DD-RSH-CAM run on hawleyite (cadmium sulfide), H replacing S finished: distance from the H atom to its nearest neighbour, Cd (charge +1) = 1.98 Å, displacement of the H atom from the lattice site (charge +1) = 0.68 Å, distance from the H atom to its nearest neighbour, Cd (charge -1) = 1.84 Å, displacement of the H atom from the lattice site (charge -1) = 1.62 Å